PBEsol+SOC gives Ir3Co4 in Immm a net magnetization of 0.57 μB per atom. MVS predicts that BiSeCl in P21/m has a strong-absorption edge at α = 10 × 10⁴ cm⁻¹ of 3.310 eV, a R(589 nm) of 22.04 %, a real refractive index (589 nm) of 2.769, an extinction coefficient k at 589 nm of 0.000, a real refractive index (193 nm) of 1.207 and an extinction coefficient k at 193 nm of 2.465.